{"formula": "gaseous Mo(NtBu)2Cl", "case": "name: bis(tert-butylimido)chloromolybdenum", "xc": "ωB97X-D3(BJ)", "Mo-N distance (center to ligand) [Å]": 1.719, "Mo-Cl distance [Å]": 2.312, "Cl-Mo-N angle [degrees]": 120, "N-Mo-N angle [degrees]": 112}
{"formula": "gaseous Mo(NMe2)4⁺", "case": "doublet, cation of: tetrakis(dimethylamido)molybdenum", "xc": "ωB97X-D3(BJ)", "Mo-N distance (center to ligand) [Å]": 1.893, "smallest N-Mo-N angle [degrees]": 109, "largest N-Mo-N angle [degrees]": 110}